First-principles data

Cd5ZnS4Se2 (space group P3m1), neutral S vacancy (site 1 of 4), 36-atom cell, from the pure elements by PET-OMat-S (machine-learned potential) -> defect formation energy 2.80 eV